First-principles data

* TaRuSi (space group Pnma, #62), (010) slab, t_film = 7.7 Å: BEEF-vdW (remark: doubtful: it includes the strain energy of another functional's geometry) surface energy per unit area 2.93 J/m2
* yttrium(III) selenide (Y2Se3) (space group C2/c, #15), (010) slab, t_film = 6.0 Å: DFT (PBEsol) surface energy per unit area 0.53 J/m2